Simulation summary

compound & system & functional & remark & result \\
\hline
gaseous Sc(NH2)(NEtMe)2 & name: amidobis(ethylmethylamido)scandium & G0W0@ωB97X-D3(BJ)//ωB97X-D3(BJ) & not checked against measurements & binding energy of occupied level 19, counted from the highest, with levels of like energy grouped 21.2 eV; binding energy of occupied level 20, counted from the highest, with levels of like energy grouped 23.7 eV; binding energy of occupied level 21, counted from the highest, with levels of like energy grouped 24.9 eV; binding energy of occupied level 22, counted from the highest, with levels of like energy grouped 26.7 eV; binding energy of occupied level 23, counted from the highest, with levels of like energy grouped 37.5 eV \\
gaseous Co(NH2)(cod) & name: amido(1,5-cyclooctadiene)cobalt & G0W0@ωB97X-D3(BJ)//ωB97X-D3(BJ) & not checked against measurements & binding energy of occupied level 19, counted from the highest, with levels of like energy grouped 12.0 eV; binding energy of occupied level 20, counted from the highest, with levels of like energy grouped 12.3 eV; binding energy of occupied level 21, counted from the highest, with levels of like energy grouped 12.5 eV; binding energy of occupied level 22, counted from the highest, with levels of like energy grouped 12.8 eV; binding energy of occupied level 23, counted from the highest, with levels of like energy grouped 13.1 eV; binding energy of occupied level 24, counted from the highest, with levels of like energy grouped 13.1 eV \\
gaseous Nb(CF3)Cl4 & name: tetrachloro(trifluoromethyl)niobium & G0W0@ωB97X-D3(BJ)//ωB97X-D3(BJ) & not checked against measurements & binding energy of occupied level 19, counted from the highest, with levels of like energy grouped 37.9 eV; binding energy of occupied level 20, counted from the highest, with levels of like energy grouped 40.4 eV \\
gaseous ZrF2(NMe2)2 & name: bis(dimethylamido)difluorozirconium & G0W0@ωB97X-D3(BJ)//ωB97X-D3(BJ) & not checked against measurements & binding energy of occupied level 19, counted from the highest, with levels of like energy grouped 37.1 eV; binding energy of occupied level 20, counted from the highest, with levels of like energy grouped 38.0 eV \\
gaseous W(iPr)Cl5 & name: pentachloro(isopropyl)tungsten & G0W0@ωB97X-D3(BJ)//ωB97X-D3(BJ) & not checked against measurements & binding energy of occupied level 19, counted from the highest, with levels of like energy grouped 25.2 eV; binding energy of occupied level 20, counted from the highest, with levels of like energy grouped 25.8 eV \\
gaseous SnMe2(NMe2) & name: (dimethylamido)dimethyltin & G0W0@ωB97X-D3(BJ)//ωB97X-D3(BJ) & not checked against measurements & binding energy of occupied level 19, counted from the highest, with levels of like energy grouped 22.7 eV; binding energy of occupied level 20, counted from the highest, with levels of like energy grouped 27.1 eV \\